First-principles data

With ωB97M-V/SMD//B3LYP-D4 with no outer waters, we obtain for the [Y(SO4)(OH)(H2O)6] species in an aqueous medium (dodecahedral, singlet, ligand bound by 1 sulfuryl O; ligand, in any protonation state: sulfate) an IAO-derived charge on the yttrium atom of 1.37 e, a sum of IAO partial charges over the atoms of the SO4 ligand of -1.56 e, an IAO group charge averaged over the water ligands of 0.13 e, a net charge of the coordinated OH group in the intrinsic atomic orbital basis of -0.60 e and a net atomic charge of the most positive H from IAO population analysis of 0.431 e.